| crystal | symmetry | system | functional | density of states within about 0.4 eV of the Fermi level [states/eV per atom] |
|---|---|---|---|---|
| PtTe | R-3m | neutral Pt vacancy, 28-atom cell | DFT (PBE) | 0.499 |
| C54 titanium digermanide | - | - | optB88-vdW | 0.391 |
| MnP-type nickel monosilicide | Pnma | Cu atom occupying a Ni lattice site (CuNi), 1 in 16 | r2SCAN meta-GGA | 0.271 |
| LiAg | R-3m | - | DFT-LDA | 0.279 |